First-principles data

Calculations on Ba3SSe2 (P-3m1) (ε_biax = +2% in the (11-20) plane) with MACE-MPA-0 (machine-learned potential) yield an energy relative to the unstrained cell of 6.907 meV/atom and a mean in-plane stress, positive in tension of 1.491 GPa.
Calculations on Cr3WB4 (Pc) ((001) in-plane biaxial strain of +2.4%, no out-of-plane cell relaxation) with PET-OMAD-S (machine-learned potential) yield an energy relative to the unstrained cell of 20.29 meV/atom and a mean in-plane stress, positive in tension of 14.57 GPa.